r2SCAN+rVV10 run on ordered Ba₀.₅Ca₀.₅S (P6₃/mmc) finished: ab-plane hole mass = 1.2 m_e, m*h,∥c = 0.30 m_e
r²SCAN run on FePTe (P2₁/c) finished: hole effective mass mh* at 5° from [100] = 1.5 m_e, hole effective mass along the b axis = 1.8 m_e, mh* (5° from c*) = 3.8 m_e
r2SCAN+rVV10 run on ScInBr₄ (C2/m) finished: hole eff. mass (3° from c) = 0.31 m_e, hole effective mass along the b axis = 2.1 m_e, effective mass of holes at 3° to the bc-plane normal = 18 m_e
r2SCAN+rVV10 run on ZnInGaSe₄ (I-4) finished: ab-plane hole mass = 0.61 m_e, m*h,∥c = 0.82 m_e
r2SCAN+U+rVV10 run on KSrMoCl6 (P-31c) finished: ab-plane hole mass = 7.5 m_e, m*h,∥c = 4.2 m_e
r2SCAN+U run on Sr2ZrVO6 (P-1) finished: hole effective mass at 19° from the b axis = 14 m_e, hole eff. mass (16° from c) = 27 m_e, effective mass of holes at 15° to the bc-plane normal = 44 m_e
r²SCAN run on BaSrZnO₃ (Cmcm) finished: m*h,∥c = 1.9 m_e, hole mass along the a-axis = 2.7 m_e, hole effective mass along the b axis = 6.5 m_e
r2SCAN+rVV10 run on Tl2Y2ZrSe6 (C2/m) finished: effective mass of holes along c* = 0.22 m_e, hole effective mass along the b axis = 0.64 m_e, hole mass along the a-axis = 0.95 m_e
r²SCAN run on BaLaNpO₆ (P-31c) finished: ab-plane hole mass = 3.6 m_e, m*h,∥c = 2.1 m_e
r2SCAN+rVV10 run on C₂₈H₃₆O₂S₄Si₂ (P-1) finished: hole mass along the a-axis = 0.20 m_e
r2SCAN+rVV10 run on C₉H₁₃N₅S₂ (P-1) finished: m*h (32° off [1−10]) = 3.5 m_e, m*h (21° off [110]) = 6.7 m_e, m*h (9° off [10−1]) = 10 m_e
r2SCAN+rVV10 run on Tl₂PbNb₂O₇ (C2/m) finished: m*h (11° off [10−1]) = 0.44 m_e, hole effective mass along the b axis = 0.75 m_e, m*h (26° off [101]) = 1.1 m_e
r2SCAN+rVV10 run on RbAcTiS₄ (P2₁/m) finished: hole effective mass along the b axis = 0.61 m_e, m*h (14° off [10−1]) = 2.4 m_e, mh* along [101] = 13 m_e
r²SCAN run on Tl2Al2O(PO4)2 (P-1) finished: hole effective mass at 16° from the b axis = 1.8 m_e, effective mass of holes at 27° to the bc-plane normal = 6.5 m_e, mh* (2° from c*) = 34 m_e
r²SCAN run on BaSbO2Cl (Cmcm) finished: hole mass along the a-axis = 1.9 m_e, m*h,∥c = 2.5 m_e, hole effective mass along the b axis = 22 m_e
r2SCAN+rVV10 run on BaLaNiTe₃ (Cmcm) finished: hole mass along the a-axis = 0.50 m_e, m*h,∥c = 0.81 m_e, hole effective mass along the b axis = 1.9 m_e
r²SCAN run on Tl₂Ca₂PuO₆ (C2/m) finished: hole effective mass along the b axis = 3.8 m_e, hole eff. mass (6° from c) = 4.9 m_e, effective mass of holes at 6° to the bc-plane normal = 6.5 m_e
r2SCAN+rVV10 run on Sr₆Te₃SeS₂ (C2/m) finished: hole mass along the a-axis = 0.61 m_e, hole effective mass along the b axis = 0.61 m_e, effective mass of holes along c* = 1.2 m_e
r²SCAN run on h-terbium indate finished: ab-plane hole mass = 3.9 m_e, m*h,∥c = 1.6 m_e
r2SCAN+rVV10 run on SrBrCl (P21/m) finished: hole eff. mass (7° from c) = 1.1 m_e, hole effective mass along the b axis = 3.4 m_e, effective mass of holes at 7° to the bc-plane normal = 3.5 m_e
r2SCAN+rVV10 run on C₅H₅CoN₂S₂ (P2₁/c) finished: m*h (3° off [101]) = 2.9 m_e, m*h (10° off [10−1]) = 20 m_e, hole effective mass along the b axis = 23 m_e
r²SCAN run on KGd(SO₄)₂·H₂O (P2₁/c) finished: m*h (2° off [101]) = 29 m_e, hole effective mass along the b axis = 30 m_e
r2SCAN+U+rVV10 run on manganese hydrazinium sulfate (P-1) finished: m*h (13° off [101]) = 6.9 m_e, effective hole mass at 18 degrees from the direction perpendicular to the a–c plane = 14 m_e
r²SCAN run on NaTm(CO₃)₂ (C2/c) finished: m*h (11° off [101]) = 1.8 m_e, hole effective mass along the b axis = 1.9 m_e, m*h (6° off [10−1]) = 17 m_e
r²SCAN run on PdZrF6 (P-31c) finished: ab-plane hole mass = 26 m_e, m*h,∥c = 10 m_e
r²SCAN run on Ba₅Re₃O₁₅Cl (P6₃cm) finished: ab-plane hole mass = 18 m_e, m*h,∥c = 12 m_e
r²SCAN run on Na₂LaNpO₆ (P2₁/c) finished: effective mass of holes at 4° to the bc-plane normal = 3.2 m_e, hole eff. mass (4° from c) = 4.7 m_e, hole effective mass along the b axis = 6.0 m_e
r²SCAN run on Ti₂Ru₃As₂ (R3m) finished: ab-plane hole mass = 0.36 m_e, m*h,∥c = 0.87 m_e
r2SCAN+rVV10 run on CaBi₂O(BO₃)₂ (Pnma) finished: hole mass along the a-axis = 0.53 m_e, hole effective mass along the b axis = 1.1 m_e, m*h,∥c = 1.7 m_e
r2SCAN+rVV10 run on Cs₃Ca₂Br₇ (I4/mmm) finished: ab-plane hole mass = 3.9 m_e, m*h,∥c = 8.8 m_e
r2SCAN+rVV10 run on Cs₅AgPoO₂ (P4/mmm) finished: ab-plane hole mass = 1.4 m_e, m*h,∥c = 24 m_e
r²SCAN run on C2HN3 (Cmc21) finished: hole effective mass along the b axis = 0.91 m_e, hole mass along the a-axis = 1.7 m_e, m*h,∥c = 2.1 m_e